Computed values

hybrid DFT (HSE06) run on near-interface N vacancy complexed with 2 F atoms at Al2O3/GaN(0001), 1.5 Å into the GaN from interface 1, the Ga face, (0001), of GaN against Al2O3 (remark: one site in one model; the defect moves or rebonds away from this site; includes a wider rearrangement of the stack; a lower state of another sort isn't counted; not checked against measurements) finished: binding energy (positive if bound) relative to 2 separate atoms of interstitial F 5.1 Å into the GaN (Fermi level at the VBM of GaN) = 4.71 eV